Relaxed structures from a DFT study of these cases:
- the reaction Co(OH)* + Cl* + H2O(g) → Co(OH)2* + HCl(g) at a top Co atom (originally bonded to 5 Cl) on CoCl2(10-14)
- the reaction Co(OH)2* → Co vacancy + Co(OH)2(g) at a top Co atom (originally bonded to 5 Cl) on CoCl2(10-14)
- the reaction Co* + 2 Cl* → Co vacancy + CoCl2(g) at a top Co atom (originally bonded to 5 Cl) on CoCl2(10-14)
- the reaction Co* + 2 Cl* + 2 H2O(g) → Co vacancy + Co(OH)2(g) + 2 HCl(g) at a top Co atom (originally bonded to 5 Cl) on CoCl2(10-14)
- the etch reaction CoCl2(s) + 2 H2O(g) → Co(OH)2(g) + 2 HCl(g) of bulk CoCl2 (R-3m)
- a top Co atom (originally bonded to 5 Cl) carrying 1 OH (the surface has 1 Cl fewer) on CoCl2(10-14)
- a top Co atom (originally bonded to 5 Cl) carrying 2 OH (the surface has 2 Cl fewer) on CoCl2(10-14)

They can include metastable forms and reference structures, such as a clean host or a free molecule. Learned potentials proposed many of the starting structures, and made any amorphous part.

A slab (46 Cl, 24 Co, 2 H and 2 O atoms, net moment 72 μB), relaxed in r2SCAN+rVV10 with the first 18 atoms held:
74
Lattice="12.6963 0 0 4.9352 11.6979 0 0 0 27.5" pbc="T T F"
Cl 12.586 0.162 6.004
Cl 2.826 2.115 6
Cl 5.766 4.064 6.002
Cl 8.706 6.013 6.003
Cl 11.646 7.96 6.004
Cl 14.584 9.909 6.005
Cl 7.898 0.851 6.411
Cl 10.836 2.801 6.411
Cl 13.774 4.753 6.413
Cl 4.016 6.702 6.414
Cl 6.955 8.65 6.414
Cl 9.894 10.598 6.411
Co 10.335 0.365 6.519
Co 13.272 2.317 6.518
Co 3.514 4.268 6.518
Co 6.454 6.216 6.52
Co 9.395 8.165 6.52
Co 12.332 10.114 6.519
Co 7.771 1.043 8.809
Co 10.734 2.977 8.829
Co 13.68 4.93 8.827
Co 3.918 6.858 8.841
Co 6.821 8.808 8.824
Co 9.771 10.758 8.824
Cl 7.387 11.158 8.843
Cl 10.176 0.576 8.863
Cl 5.397 1.409 8.877
Cl 13.128 2.544 8.852
Cl 8.353 3.377 8.878
Cl 3.379 4.48 8.854
Cl 11.296 5.329 8.866
Cl 6.315 6.423 8.854
Cl 14.238 7.292 8.862
Cl 9.242 8.383 8.855
Cl 4.429 9.212 8.851
Cl 12.205 10.336 8.865
H 14.41 10.026 10.743
Cl 12.633 0.022 11.196
Cl 6.709 8.903 11.245
Cl 7.732 1.108 11.266
Co 5.333 1.481 11.331
Cl 2.922 1.912 11.3
Cl 10.674 3.084 11.271
Co 8.295 3.47 11.329
Cl 5.882 3.867 11.302
Cl 13.643 5.053 11.256
Co 11.268 5.437 11.309
Cl 8.846 5.855 11.293
Cl 3.882 6.931 11.3
Co 14.237 7.461 11.303
Cl 11.822 7.829 11.261
Co 4.259 9.349 11.303
Cl 9.687 10.843 11.253
Co 7.276 11.236 11.277
O 14.852 9.444 11.376
O 4.104 9.702 13.277
Co 14.64 9.908 13.337
Co 12.541 0.047 13.544
Co 2.783 2.1 13.631
Co 5.723 4.103 13.629
Co 8.689 6.075 13.619
Co 11.679 8.011 13.593
Cl 5.215 1.635 13.74
Cl 8.172 3.647 13.749
Cl 11.167 5.595 13.717
Cl 14.183 7.546 13.74
Cl 7.181 11.277 13.686
H 4.495 9.011 13.826
Cl 12.369 10.185 13.882
Cl 10.313 0.325 14.067
Cl 13.244 2.223 14.146
Cl 3.476 4.265 14.148
Cl 6.413 6.283 14.11
Cl 9.413 8.21 14.126

A slab (46 Cl, 24 Co, 2 H and 2 O atoms, net moment 72 μB), relaxed in r2SCAN+rVV10 with the first 18 atoms held:
74
Lattice="12.6963 0 0 4.9352 11.6979 0 0 0 27.5" pbc="T T F"
Cl 12.586 0.162 6.004
Cl 2.826 2.115 6
Cl 5.766 4.064 6.002
Cl 8.706 6.013 6.003
Cl 11.646 7.96 6.004
Cl 14.584 9.909 6.005
Cl 7.898 0.851 6.411
Cl 10.836 2.801 6.411
Cl 13.774 4.753 6.413
Cl 4.016 6.702 6.414
Cl 6.955 8.65 6.414
Cl 9.894 10.598 6.411
Co 10.335 0.365 6.519
Co 13.272 2.317 6.518
Co 3.514 4.268 6.518
Co 6.454 6.216 6.52
Co 9.395 8.165 6.52
Co 12.332 10.114 6.519
Co 7.772 1.041 8.81
Co 10.736 2.976 8.829
Co 13.681 4.929 8.827
Co 3.919 6.857 8.841
Co 6.822 8.806 8.823
Co 9.771 10.756 8.824
Cl 7.388 11.158 8.844
Cl 10.177 0.575 8.862
Cl 5.399 1.409 8.878
Cl 13.13 2.543 8.851
Cl 8.352 3.375 8.879
Cl 3.38 4.477 8.853
Cl 11.295 5.327 8.868
Cl 6.315 6.421 8.854
Cl 14.239 7.291 8.861
Cl 9.242 8.381 8.854
Cl 4.428 9.211 8.853
Cl 12.206 10.335 8.864
H 14.413 10.027 10.744
Cl 12.635 0.021 11.195
Cl 6.711 8.9 11.242
Cl 7.734 1.105 11.266
Co 5.334 1.477 11.331
Cl 2.922 1.908 11.299
Cl 10.677 3.079 11.27
Co 8.297 3.466 11.329
Cl 5.884 3.865 11.303
Cl 13.646 5.05 11.254
Co 11.271 5.432 11.31
Cl 8.848 5.851 11.293
Cl 3.884 6.926 11.298
Co 14.238 7.46 11.3
Cl 11.825 7.827 11.26
Co 4.263 9.346 11.302
Cl 9.689 10.84 11.252
Co 7.275 11.236 11.275
O 14.855 9.443 11.376
O 4.11 9.697 13.274
Co 14.636 9.901 13.337
Co 12.544 0.036 13.545
Co 2.781 2.091 13.63
Co 5.722 4.096 13.63
Co 8.686 6.067 13.619
Co 11.679 8.005 13.592
Cl 5.217 1.629 13.738
Cl 8.175 3.642 13.748
Cl 11.173 5.59 13.714
Cl 14.186 7.546 13.739
Cl 7.185 11.274 13.684
H 4.502 9.004 13.82
Cl 12.365 10.18 13.883
Cl 10.314 0.311 14.073
Cl 13.242 2.214 14.147
Cl 3.475 4.257 14.149
Cl 6.411 6.275 14.111
Cl 9.412 8.2 14.128

A slab (46 Cl, 24 Co, 2 H and 2 O atoms, net moment 72 μB), relaxed in r2SCAN+rVV10 with the first 18 atoms held:
74
Lattice="12.6963 0 0 4.9352 11.6979 0 0 0 27.5" pbc="T T F"
Cl 12.586 0.162 6.004
Cl 2.826 2.115 6
Cl 5.766 4.064 6.002
Cl 8.706 6.013 6.003
Cl 11.646 7.96 6.004
Cl 14.584 9.909 6.005
Cl 7.898 0.851 6.411
Cl 10.836 2.801 6.411
Cl 13.774 4.753 6.413
Cl 4.016 6.702 6.414
Cl 6.955 8.65 6.414
Cl 9.894 10.598 6.411
Co 10.335 0.365 6.519
Co 13.272 2.317 6.518
Co 3.514 4.268 6.518
Co 6.454 6.216 6.52
Co 9.395 8.165 6.52
Co 12.332 10.114 6.519
Co 7.776 1.035 8.804
Co 10.734 2.974 8.819
Co 13.67 4.934 8.832
Co 3.919 6.847 8.843
Co 6.832 8.813 8.833
Co 9.775 10.759 8.828
Cl 10.183 0.566 8.861
Cl 5.403 1.409 8.873
Cl 13.127 2.541 8.851
Cl 8.353 3.371 8.859
Cl 3.37 4.477 8.852
Cl 11.288 5.327 8.864
Cl 6.319 6.431 8.854
Cl 14.248 7.297 8.886
Cl 9.245 8.385 8.855
Cl 4.431 9.2 8.877
Cl 12.207 10.331 8.864
Cl 7.394 11.157 8.863
H 14.537 9.964 10.758
Cl 17.6 11.662 11.209
Cl 7.739 1.101 11.252
Co 5.333 1.505 11.326
Cl 2.931 1.945 11.269
Cl 10.672 3.068 11.254
Co 8.285 3.475 11.302
Cl 5.89 3.884 11.291
Cl 13.608 5.04 11.26
Co 11.237 5.438 11.313
Cl 8.821 5.849 11.288
Cl 3.887 6.904 11.288
Co 14.213 7.42 11.34
Cl 11.784 7.823 11.252
Cl 6.748 8.91 11.269
Co 4.322 9.278 11.324
Cl 9.702 10.859 11.266
Co 7.314 11.252 11.318
O 14.914 9.4 11.449
Co 14.643 10.106 13.329
Co 12.38 0.221 13.516
H 9.917 0.971 13.59
Co 2.687 2.149 13.594
Co 5.726 4.059 13.631
Co 8.747 6.073 13.625
Co 11.7 8.107 13.574
O 10.44 0.17 13.705
Cl 5.225 1.659 13.72
Cl 8.219 3.561 13.703
Cl 11.129 5.576 13.707
Cl 14.034 7.546 13.73
Cl 7.171 11.46 13.71
Cl 4.268 9.492 13.756
Cl 12.404 10.303 13.911
Cl 13.106 2.358 14.061
Cl 3.457 4.268 14.129
Cl 9.449 8.24 14.123
Cl 6.492 6.186 14.175

A molecule (1 Co, 2 H and 2 O atoms, net moment 3 μB), relaxed in r2SCAN+rVV10:
5
pbc="F F F"
Co 0.01 0.006 0.001
O -0.65 0.818 1.384
H -0.581 0.597 2.312
O 0.653 -0.816 -1.384
H 0.569 -0.604 -2.313
